CH2 on (111)-oriented rhodium with a preadsorbed MeCp density of 1.9 × 10¹⁴ cm⁻², cell cross-section 1.57 nm^2; rev-vdW-DF2; nearest surface Rh distance from adsorbate C: 2.02 Å; nearest surface Rh distance from adsorbate H: 1.80 Å; maximum C–H bond distance in the adsorbate: 1.21 Å